Calculated properties

Compound & Symmetry & System & Method & Density of states within about 0.4 eV of the Fermi energy [states/eV per atom] \\
\hline
triclinic Ir$_{3}$Te$_{4}$Se$_{4}$ & P$\bar{1}$ & Br atom occupying a Se lattice site (Br$_{Se}$) (3-fold site), on 1 of 12 sublattice sites & r2SCAN & 0.341 \\
trigonal Ti$_{2}$ZrCN$_{2}$ & P3m1 & B atom occupying a N lattice site (B$_{N}$) (next to 6 Ti), 25% B substitution & rSCAN & 0.301 \\